First-principles data

At the r2SCAN with HSE06's shift level, Ge19Te81 glass (remark: a learned potential made the glass) shows a n (λ = 1550 nm) of 4.640.
At the r2SCAN level, Sn0.73In0.27O1.865 glass (remark: a learned potential made the glass) shows a static relative permittivity of 16.3.
At the r2SCAN with HSE06's shift level, amorphous Ge49Ga10Se41 (remark: a learned potential made the glass) shows a n (λ = 1550 nm) of 3.862.
At the r2SCAN level, Hf0.55Al0.36Ti0.09O1.82 glass (remark: a learned potential made the glass) shows a static relative permittivity of 15.5.
According to r2SCAN, amorphous Si79Mg13Al8 oxide (remark: a learned potential made the glass) has a static relative permittivity of 4.86.
At the r2SCAN with HSE06's shift level, Hf0.39Al0.32Ta0.29O1.985 glass (remark: a learned potential made the glass) shows a theoretical Tauc bandgap Eg of 5.03 eV and a n (λ = 633 nm) of 2.015.
According to r2SCAN, Hf0.5Sr0.5O1.5 glass (remark: a learned potential made the glass) has a static relative permittivity of 14.8.
According to r2SCAN, In0.72Ga0.28O1.5 glass (remark: a learned potential made the glass) has a static relative permittivity of 15.0.
At the r2SCAN+rVV10 level, amorphous Ge10Se66Te24 (remark: a learned potential made the glass) shows a ρ of 4.670 g/cm^3, a Young modulus of 15.6 GPa, an average coordination number Z of 2.27, an average bond length d_avg of 2.482 Å and a formation energy relative to the pure elements of 0.00922 eV per atom.
At the r2SCAN with HSE06's shift level, Sn0.7In0.3O1.85 glass (remark: a learned potential made the glass) shows a n (λ = 633 nm) of 2.097.
According to r2SCAN+rVV10, In0.77Sn0.17Ga0.06O1.59 glass (remark: a learned potential made the glass) has a ρ of 6.805 g/cm^3, a Young modulus of 108 GPa, a mean cation coordination number of 5.67, an average bond length d_avg of 2.134 Å and a formation energy relative to the pure elements of -1.80 eV per atom.
At the r2SCAN+rVV10 level, Hf0.77Y0.23O1.885 glass (remark: a learned potential made the glass) shows a ρ of 8.460 g/cm^3, a Young modulus of 147 GPa, a mean cation coordination number of 6.39, an average bond length d_avg of 2.154 Å and a formation energy relative to the pure elements of -3.78 eV per atom.
According to r2SCAN+rVV10, Si0.51La0.3Zr0.19OxNy glass (N/(N+O) = 0.35) (remark: a learned potential made the glass) has a ρ of 4.601 g/cm^3, a Young modulus of 103 GPa, a mean cation coordination number of 5.27, an average bond length d_avg of 2.130 Å and a formation energy relative to the pure elements of -2.66 eV per atom.
According to r2SCAN with HSE06's shift, amorphous Si56P30B14 oxide (remark: a learned potential made the glass) has a theoretical Tauc bandgap Eg of 7.57 eV and a n (λ = 633 nm) of 1.498.
According to r2SCAN+rVV10, Ge5Se23Te72 glass (remark: a learned potential made the glass) has a ρ of 5.417 g/cm^3, a Young modulus of 18.6 GPa, an average coordination number Z of 2.29, an average bond length d_avg of 2.707 Å and a formation energy relative to the pure elements of 0.0769 eV per atom.
According to r2SCAN, Sn0.55Ga0.25Zn0.2O1.675 glass (remark: a learned potential made the glass) has a static relative permittivity of 13.9.
According to r2SCAN, amorphous Co80Zr15Al5 (remark: a learned potential made the glass) has a ρ of 8.127 g/cm^3, an average coordination number Z of 12.4, an average bond length d_avg of 2.620 Å and a formation energy relative to the pure elements of -0.0325 eV per atom.
According to r2SCAN+rVV10, Si–C–N–H glass (47 at.% Si, 28 at.% C, 13 at.% N and 12 at.% H, ρ = 2.690 g/cm³) (remark: a learned potential made the glass) has a Young modulus of 226 GPa, an average bond length d_avg of 1.910 Å, a formation energy relative to the pure elements of -0.140 eV per atom and a hydrostatic pressure of -4.2 GPa.
According to r2SCAN, Hf0.62Si0.38OxNy glass (N/(N+O) = 0.37) (remark: a learned potential made the glass) has a static relative permittivity of 16.2.
According to r2SCAN with HSE06's shift, amorphous Ti78Zr16Nb6 oxide (remark: a learned potential made the glass) has a theoretical Tauc bandgap Eg of 4.01 eV and a n (λ = 633 nm) of 2.401.
At the r2SCAN level, amorphous Ta55Ti45 oxide (remark: a learned potential made the glass) shows a static relative permittivity of 23.6.
At the r2SCAN with HSE06's shift level, amorphous Ge31As22Sn5Se42 (remark: a learned potential made the glass) shows a n (λ = 1550 nm) of 3.645.
According to r2SCAN+rVV10, Hf0.74Si0.26O2 glass (remark: a learned potential made the glass) has a ρ of 7.425 g/cm^3, a Young modulus of 124 GPa, a mean cation coordination number of 5.72, an average bond length d_avg of 2.012 Å and a formation energy relative to the pure elements of -3.50 eV per atom.
At the r2SCAN+rVV10 level, Zr0.45Y0.22Al0.17Ba0.16O1.645 glass (remark: a learned potential made the glass) shows a ρ of 5.089 g/cm^3, a Young modulus of 107 GPa, a mean cation coordination number of 6.17, an average bond length d_avg of 2.263 Å and a formation energy relative to the pure elements of -3.58 eV per atom.
According to r2SCAN, Sn0.6In0.2W0.2O2.1 glass (remark: a learned potential made the glass) has a static relative permittivity of 15.0.
At the r2SCAN level, amorphous Zr75W25 oxide (remark: a learned potential made the glass) shows a static relative permittivity of 19.6.
At the r2SCAN level, Al0.51Si0.49OxNy glass (N/(N+O) = 0.49) (remark: a learned potential made the glass) shows a static relative permittivity of 8.59.
According to r2SCAN+rVV10, Hf0.62Zr0.38OxNy glass (N/(N+O) = 0.47) (remark: a learned potential made the glass) has a ρ of 8.343 g/cm^3, a Young modulus of 160 GPa, a mean cation coordination number of 5.95, an average bond length d_avg of 2.146 Å and a formation energy relative to the pure elements of -2.72 eV per atom.
At the r2SCAN with HSE06's shift level, In0.7Zn0.18Sn0.12O1.47 glass (remark: a learned potential made the glass) shows a n (λ = 633 nm) of 2.140.
According to r2SCAN with HSE06's shift, HfOxNy glass (N/(N+O) = 0.4) (remark: a learned potential made the glass) has a theoretical Tauc bandgap Eg of 3.33 eV and a n (λ = 633 nm) of 2.427.
At the r2SCAN with HSE06's shift level, amorphous Hf73Ta27 oxide (remark: a learned potential made the glass) shows a theoretical Tauc bandgap Eg of 4.83 eV and a n (λ = 633 nm) of 2.144.
At the r2SCAN+rVV10 level, Sn0.7Al0.3O1.85 glass (remark: a learned potential made the glass) shows a ρ of 5.814 g/cm^3, a Young modulus of 149 GPa, a mean cation coordination number of 5.60, an average bond length d_avg of 2.010 Å and a formation energy relative to the pure elements of -2.12 eV per atom.